{"compound": "Lu₅Ag₃F₁₈", "space_group": "P6̄", "method": "DFT-HSE06", "theoretical energy band gap [eV]": 4.94}